MgRhZn4 (space group F-43m, No. 216)
functional: r2SCAN meta-GGA
average Bader volume of Mg: 5.7 Å^3
average Bader volume of Rh: 22.3 Å^3
average Bader volume of Zn: 14.3 Å^3

CoScSi2 (space group Cmcm, No. 63)
functional: r2SCAN meta-GGA
magnitude of C_Q(Co): 45.7 MHz
highest-frequency Co NQR line: 9.14 MHz
EFG V_zz (Si): 3.76 ×10²¹ V/m²
electric field gradient asymmetry η at the silicon nucleus: 0.16

Cs3O4Pt2 (space group Cmcm, No. 63)
functional: r2SCAN meta-GGA
net magnetization: 0.00 μB per atom

Cl8Fe2KNa (space group C2/m, No. 12)
functional: r2SCAN+U+rVV10
shortest Fe–Cl distance: 2.19 Å
shortest Na–Cl distance: 2.73 Å
shortest K–Cl distance: 3.14 Å